First-principles data

Formula	Symmetry	Method	Result
Hf3GeC	Cmcm, no. 63	r2SCAN+rVV10	calculated E_g 0.00 eV
La2PtAu intermetallic	R-3m, no. 166	DFT (r2SCAN)	E_form -1.05 eV atom⁻¹